Compound  Space group  System  Method  Remark  Surface energy γ [J/m2]
CdZnS2  I-42d  (110) surface plane, 7.9 Å slab  LDA  doubtful: it includes the strain energy of another functional's geometry  0.6
low-temperature orthorhombic NaCN  Pmmn  (001) surface, 19.4 Å film  PET-MAD-S 1.6 (machine-learned potential)  -  0.5